Calculated properties

## YTlSnI₆ (space group P312)
PBEsol results
formation energy: -1.13 eV atom⁻¹

## Sc₂IrNi₃ (space group R3̄m)
AM05 results
V/N: 13.9 Å³/atom